DFT results

formula; symmetry; case; theory; remark; result; experiment
Rb6TeSe5; P31m, No. 157; -; vdW-DF2; -; CBM effective mass 0.42 m_e; -
TiSnSe4; P-1, No. 2; In-for-Sn substitution, 1 in 4; r2SCAN+D3(BJ); -; D(E) averaged from about 0.4 eV below to about 0.4 eV above EF 0.359 states/eV per atom; -
K2TlCl3; Immm, No. 71; -; LDA; -; "computed widest band gap in the vicinity of the Fermi level 3.760 eV; computed HOMO-LUMO gap 3.760 eV"; -
Pt3TeS4Se; -; neutral Te antisite on the Se site in a sheet, 36-atom cell; r2SCAN; doubtful; ionisation energy 5.56 eV; -
Ti4IrCo; P4/mmm, No. 123; -; PET-OMat-S (machine-learned potential); -; "GH 74.11 GPa; Young's modulus (Voigt–Reuss–Hill average) 191.9 GPa; elastic stiffness constant C11 255.7 GPa; elastic stiffness constant C12 116.0 GPa; elastic stiffness constant C13 108.5 GPa; elastic stiffness constant C33 228.7 GPa"; -
(100)-oriented Cs3H2F surface; I4/mmm, No. 139; 10.8 Å film; r2SCAN; -; ionisation energy 2.93 eV; -
TiS3 (titanium trisulphide); P21/m, No. 11; Sc-for-Ti substitution, 1 in 8; r2SCAN+D3(BJ); -; substitution energy -0.06 eV; -
Sc5In2AlN8; P2/m, No. 10; neutral H interstitial, 32-atom cell, from the pure elements; optB86b-vdW; doubtful: it includes the strain energy of another functional's geometry; E_f 1.39 eV; -
Ca2IrO4; Cmmm, No. 65; -; MS-B86bl; -; D(E) averaged from about 0.4 eV below to about 0.4 eV above EF 0.405 states/eV per atom; -
Ca2CuO3 (dicalcium cuprate); Immm, No. 71; Br-for-O substitution (next to 1 Cu), 1 in 15; vdW-DF2; -; D(E) averaged from about 0.4 eV below to about 0.4 eV above EF 0.186 states/eV per atom; -
Li2ZrO3 (lithium zirconium oxide); Cmmm, No. 65; (100) slab, 8.4 Å film; HSE06; -; surface energy per unit area 0.86 J m-2; -
Ti3CoZn2; P4/mmm, No. 123; Ni-for-Co substitution, 1 in 4; PBEsol+SOC; -; "D(E) averaged from about 0.4 eV below to about 0.4 eV above EF 1.025 states/eV per atom; total magnetization of the cell 0.570 Bohr magnetons; largest local magnetic moment (spin contribution) 0.541 Bohr magnetons; largest absolute orbital contribution to an atom's magnetic moment 0.023 Bohr magnetons"; -
(001)-oriented alpha-cristobalite silicon(IV) oxide surface; -; 7.0 Å film; SCAN; -; electron affinity 4.23 eV; SiO2 (amorphous): electron affinity 0.9 eV (298 K)
(110)-oriented Pb4SnS5 surface; I4/m, No. 87; 13.1 Å film; EV93; -; computed smallest direct gap 1.584 eV; -
(11-20)-oriented Nb2CSi surface; P63/mmc, No. 194; 8.0 Å film; PBEsol; -; vacuum work function 4.00 eV; -
MnNi2Al3; P4/mmm, No. 123; Tl-for-Al substitution (13-fold site), 1 in 12; r2SCAN; -; "lattice parameter along the a axis 2.845 Å; cell length c 9.541 Å; ⟨d⟩ from the doped site to its 13 NNs 2.777 Å; volume change per atom 3.674 %"; -
(100)-oriented Co2NiCu surface; I-4m2, No. 119; 7.0 Å film; HSE06; -; computed Eg 0.00 eV; -
(010)-oriented Sr2Sc2O5 surface; C2/m, No. 12; 4.1 Å film; HISS; -; computed smallest direct gap 4.640 eV; -
(100)-oriented Y2Pt2Bi surface; P4/mbm, No. 127; 3.9 Å film; BEEF-vdW; -; D(E) averaged from about 0.2 eV below to about 0.2 eV above EF 0.253 states/eV per atom; -
CoNi2Ga6; P-3m1, No. 164; neutral Co antisite on the Ni site, 36-atom cell; HSEsol; -; D(E) averaged from about 0.4 eV below to about 0.4 eV above EF 0.365 states/eV per atom; -
(010)-oriented SrRh2B2 surface; Fddd, No. 70; 9.3 Å film; r2SCAN+D3(BJ)-ATM; -; D(E) averaged from about 0.2 eV below to about 0.2 eV above EF 0.419 states/eV per atom; -
In3SbTe2 (indium antimony telluride); P-3m1, No. 164; -; PBEsol; -; V/N 28.5 Å³/atom; -
pyrite-type tin(IV) oxide; -; Li-for-Sn substitution, 1 in 16; HSE06; -; "computed widest band gap in the vicinity of the Fermi level 1.185 eV; computed HOMO-LUMO gap 0.451 eV; total magnetization of the cell 3 Bohr magnetons; largest local magnetic moment (spin contribution) 0.431 Bohr magnetons"; undoped SnO2 (phase not stated): band gap 3.5 eV (before swift heavy ion irradiation)
Hf5NbIn2; I4/mmm, No. 139; -; PET-OMAD-S (machine-learned potential); -; "GH 36.87 GPa; Young's modulus (Voigt–Reuss–Hill average) 98.48 GPa; elastic stiffness constant C11 119.2 GPa; elastic stiffness constant C12 98.09 GPa; elastic stiffness constant C13 79.20 GPa; elastic stiffness constant C33 146.7 GPa"; -